Formula, Symmetry, System, Theory, Remark, Defect formation enthalpy ΔHf [eV]
ordered MgS0.5Te0.5, R3m, "neutral magnesium vacancy (VMg) (next to 1 S and 3 Te), 64-atom cell, from the pure elements", PBEsol+D3(BJ), doubtful: it includes the strain energy of another functional's geometry, 3.56